DFT results

Within PBE+D3(BJ), trigonal In$_{8}$Te$_{3}$Se$_{3}$S$_{2}$ (P3m1, #156) is found to have a theoretical minimum direct band gap of 0.160 eV.
Within r2SCAN+D3(BJ), rhombohedral cesium germanium bromide (+1.5% [0001]/[11-20] shear strain) is found to have a theoretical energy gap of 0.7 eV.